Calculations on Sr3AsClBr2 [#123] with DFT (r2SCAN) (remark: without LO-TO splitting) yield an ω_max(Γ) of 166 cm-1.